Simulation summary

crystal, symmetry, case, functional, remark, result
zinc-blende gallium arsenide, -, "Si dopant on a Ga site (Si_Ga), charge +1, atom: As with 1 Si at 2.39 Å and 3 Ga at 2.49 Å, 2.4 Å from the defect", HSE06 ΔSCF on r2SCAN geometries, such values missed their lab check; one k-point can split like atoms by about 0.3 eV, ΔBE(As 3d) vs. defect-free bulk 0.59 eV
CuAu-I ordered In₀.₅Ga₀.₅As, -, "C dopant on an As site (C_As), In and Ga in alternate (001) planes (the real alloy is mostly random), charge -1, atom: As with 2 Ga at 2.50 to 2.57 Å and 2 In at 2.62 Å, 4.0 Å from the defect", HSE06 ΔSCF on r2SCAN geometries, such values missed their lab check; one k-point can split like atoms by about 0.3 eV, ΔBE(As 3d) vs. defect-free bulk -0.30 eV
4H-SiC, P63mc, "As on Si's site next to interstitial H, 4H polytype, charge 0, on the Si site with 4 C at 1.88 to 1.89 Å, atom: As with 1 H at 1.89 Å and 4 C at 1.93 to 1.96 Å, part of the defect", HSE06 ΔSCF on r2SCAN geometries, such values missed their lab check, As 3d core-level binding energy shift relative to substitutional As on the Si site in charge state +1 -0.69 eV
diamond cubic silicon, "Fd-3m, #227", "interstitial As (Asᵢ), charge +1, atom: As with 5 Si at 2.23 to 2.86 Å, part of the defect", HSE06 ΔSCF on r2SCAN geometries, such values missed their lab check; one k-point can split like atoms by about 0.3 eV, As 3d core-level binding energy shift relative to substitutional As on the Si site in charge state +1 -1.13 eV